{"formula": "cubic Mg₂Ge", "case": "at the lattice parameters of Mg₂Si", "xc": "GGA-PBEsol", "lowest q = 0 optical phonon frequency ν_opt (minus sign if imaginary) [cm^-1]": 222.9}
{"formula": "NbP", "sg": "I41md", "case": "-4.5% biaxial strain in the (100) plane, other dimensions held", "xc": "PET-MAD-S 1.6+D3(BJ) (machine-learned potential)", "lowest q = 0 optical phonon frequency ν_opt (minus sign if imaginary) [cm^-1]": 201.2}
{"formula": "tetragonal perovskite BaTiO₃", "case": "-1% (001) biaxial strain", "xc": "GGA-PBEsol", "lowest q = 0 optical phonon frequency ν_opt (minus sign if imaginary) [cm^-1]": 97.74, "average high-frequency dielectric constant": 6.152, "mean long-wavelength refractive index": 2.480, "linear birefringence (e-ray index minus o-ray index)": -0.167, "measured": "unstrained BaTiO3 (P4mm): electronic permittivity = 5.76 (square of refractive index), refractive index = 2.4 (average index), size of the birefringence = 0.064 (single crystal, at 600 nm)"}
{"formula": "hexagonal La2O3", "sg": "P-3m1", "case": "-2.4% biaxial strain in the (0001) plane, other dimensions held", "xc": "PET-OMat-S+D3(BJ) (machine-learned potential)", "lowest q = 0 optical phonon frequency ν_opt (minus sign if imaginary) [cm^-1]": 106.6}
{"formula": "InGa₅As₆", "sg": "R3", "xc": "SevenNet-0 (machine-learned potential)", "lowest q = 0 optical phonon frequency ν_opt (minus sign if imaginary) [cm^-1]": 59.12}
{"formula": "TaSe₂", "case": "freestanding sheet", "xc": "GGA-PBE", "lowest q = 0 optical phonon frequency ν_opt (minus sign if imaginary) [cm^-1]": 138.3}
{"formula": "Sc5YN6", "sg": "C2/m", "xc": "GGA-PBEsol", "lowest q = 0 optical phonon frequency ν_opt (minus sign if imaginary) [cm^-1]": 180.8}
{"formula": "cubic TiS₂", "case": "+2.25% (001) biaxial strain", "xc": "GGA-PBE", "lowest q = 0 optical phonon frequency ν_opt (minus sign if imaginary) [cm^-1]": -108.6}
{"formula": "InAl₂BP₄", "sg": "P3m1", "case": "+0.75% uniaxial strain parallel to [0001]", "xc": "PET-OMAD-S (machine-learned potential)", "lowest q = 0 optical phonon frequency ν_opt (minus sign if imaginary) [cm^-1]": 51.25}
{"formula": "CsW₂N₆", "sg": "Fd3̄m", "xc": "PET-MAD-S 1.6 (machine-learned potential)", "lowest q = 0 optical phonon frequency ν_opt (minus sign if imaginary) [cm^-1]": -313.3}
{"formula": "Sn₃Si₅", "sg": "Pmm2", "xc": "GGA-PBEsol", "lowest q = 0 optical phonon frequency ν_opt (minus sign if imaginary) [cm^-1]": 39.41}
{"formula": "ZrTiO₄", "sg": "Cmmm", "case": "-1.6% (100) biaxial strain", "xc": "PET-OMAD-S (machine-learned potential)", "lowest q = 0 optical phonon frequency ν_opt (minus sign if imaginary) [cm^-1]": -35.17}